First-principles data

NTa (P-62m, #189), ε structure, uniaxial tensile stress in the [0001] direction / r2SCAN / separation of the tantalum–nitrogen neighbours most extended by the load at 0% applied tensile strain 2.164 angstrom / separation of the tantalum–nitrogen neighbours most extended by the load at 1% applied tensile strain 2.171 angstrom / separation of the tantalum–nitrogen neighbours most extended by the load at 2.5% applied tensile strain 2.182 angstrom / separation of the tantalum–nitrogen neighbours most extended by the load at 5% applied tensile strain 2.201 angstrom / separation of the tantalum–nitrogen neighbours most extended by the load at 7.5% applied tensile strain 2.220 angstrom / separation of the tantalum–nitrogen neighbours most extended by the load at 10% applied tensile strain 2.240 angstrom